Simulation summary

Q: What does RPBE//r²SCAN+rVV10 give for the reaction O-Sb(NMe2)2* + H → O-Sb(NMe2)(NMeCH2)* + H2 (hydrogen abstraction by a radical; following O-H* + Sb(NMe2)3 → O-Sb(NMe2)2* + HNMe2; the grafted Sb is bonded to one O of the surface) on silanol-terminated SiO2(101) in the α-cristobalite structure, α_OH = 4.9 OH/nm² (single silanols only) (lateral cell area of 1.63 nm²) (remark: not checked against measurements)?
A: The activation barrier (from the adsorbed state) is -0.03 eV, the transition-state energy (relative to the separated reactants) is 0.03 eV, the reverse barrier (largest rise from a minimum to a saddle) is 0.77 eV and the overall barrier (largest rise from any state to a later one, desorption included) is 0.06 eV.

Q: What does HSE06 on r²SCAN geometries give for an O atom (bonded to 1 In, 1 Ga and 1 Zn; 3.22 Å from the defect) at interstitial H (charge -1; as H on metal; nearest metals Ga at 1.6 Å, Ga at 2.7 Å, Zn at 2.7 Å, Zn at 3.0 Å and Zn at 3.3 Å) in amorphous mixed oxide of indium, gallium and zinc in the atomic proportions 1:2:1 (remark: such values missed their lab check; a learned potential made the glass; usually not the lowest form at this charge; the sign means little, as η is near 1)?
A: The quadrupole coupling C_Q of ¹⁷O is 5.43 MHz.